compound & space group & case & method & remark & result \\
\hline
tetragonal Al$_{3}$Ga$_{2}$Zr & P$\bar{4}$m2 & - & r2SCAN+SOC & - & near-Fermi-level density of states (DOS, window half-width ≈ 0.2 eV) 0.354 states/eV per atom \\
monoclinic LaY$_{3}$PSbBi$_{2}$ & Pm & - & r2SCAN meta-GGA & - & average distance from La to its 6 nearest neighbors 3.170 angstrom; average distance from Y to its 6 nearest neighbors 3.096 angstrom \\
Ca2HgF6 & Immm & -1.2% biaxial strain in the (001) plane & GGA-PBEsol & - & volume 13.5 Å³ per atom \\
tetragonal BiZr$_{2}$Sc$_{2}$Sb & I4mm & - & GGA-PBEsol & without LO-TO splitting & highest optical phonon frequency at Γ 225 1/cm \\
monoclinic GaIn$_{3}$Te$_{2}$SeS & Cm & +4.5% shear, axes [001] and [010] & r2SCAN+rVV10 & - & computed smallest direct gap 0.846 eV \\
SrLaAg2Si2 & P-3m1 & - & GGA-PBEsol & - & compression modulus 67 GPa \\
rhombohedral ZnTa$_{2}$C & R3m & - & HSE06 hybrid DFT & - & near-Fermi-level density of states (DOS, window half-width ≈ 0.2 eV) 0.277 states/eV per atom; average v$_{F}$ 3.912 10⁵ m/s \\
Ru3InSiGe & I4/mmm & - & BEEF-vdW & - & near-Fermi-level density of states (DOS, window half-width ≈ 0.4 eV) 0.529 states/eV per atom \\